{"compound": "Ga dangling bond (backed by three N) with Si in place of the Ga near the interface of SiO2 on GaN(1-100)", "system": "0.6 Å into the GaN from interface 1", "method": "HSE06", "remark": "one site in one model", "net magnetic moment (spin only) in charge state +2 [μ_B]": 0.00, "d(Si–N), shortest bond of the Si atom, q = +2 [Å]": 1.680, "IAO partial charge on Si (charge state +2) [e]": 1.50}
{"compound": "interstitial O near the a-Al2O3/a-SiO2 interface", "system": "5.6 Å into the amorphous SiO2 from interface 1, bonded to 1 O + 1 Si at charge +1, bonded to 2 Si at charge -2", "method": "HSE06", "remark": "one site in one model", "net magnetic moment (spin only) in charge state -1 [μ_B]": 1, "d(O–Si), shortest bond of the O atom, q = -1 [Å]": 1.660, "IAO partial charge on O (charge state -1) [e]": -0.56, "Hirshfeld spin moment of the O atom carrying the most spin, charge state -1 [μ_B]": 0.83}
{"compound": "W on Ga's site with added H near the interface of amorphous Al2O3 on β-Ga2O3(-201)", "system": "0.3 Å into the β-Ga2O3 from interface 1", "method": "HSE06", "remark": "one site in one model", "net magnetic moment (spin only) in charge state +1 [μ_B]": 1, "Hirshfeld spin moment of the W atom carrying the most spin, charge state +1 [μ_B]": 0.76}
{"compound": "O on N's site with added H near the interface of Al2SiO5 on GaN(0001)", "system": "4.1 Å into the GaN from interface 1, the Ga face, (0001), of GaN against Al2SiO5", "method": "HSE06", "remark": "one site in one model", "net magnetic moment (spin only) in charge state +1 [μ_B]": 1, "Hirshfeld spin moment of the Ga atom carrying the most spin, charge state +1 [μ_B]": 0.31}